At the r2SCAN+rVV10 level, a neutral Se vacancy in Sn2SSe [R3m] (28-atom cell) shows a mean outward shift of the defect site's first shell of neighbours of 0.168 Å and a largest shift of a host atom of 0.608 Å.